Simulation summary

compound, space group, case, functional, result
TaAu5, P4/mmm, +0.75% uniaxial strain along [100], PET-OMat-S (machine-learned potential), strain-induced change in total energy 0.246 meV atom⁻¹; applied uniaxial stress (σ > 0 for tension) 0.538 GPa
ZrAgIn, P-62m, -, N12, DOS within ~0.2 eV of EF 0.638 states/eV per atom
Al4Te3O3, Cm, -, PBEsol, volume per atom 21.4 Å^3/atom
RuPt4NiGe4, Amm2, -, BEEF-vdW, enthalpy of formation -0.29 eV/atom